According to SevenNet-0+D3(BJ) (machine-learned potential), BiCl6Ga in P312, trigonal (remark: without LO-TO splitting) has a highest zone-center phonon frequency of 263 cm⁻¹.

According to r2SCANh+SOC, O6Pb2SbY in C2/m, monoclinic (strained +4.5% in shear between [001] and [010]) has an energy relative to the unstrained cell of 6.095 meV/atom and a shear stress of 3.053 GPa.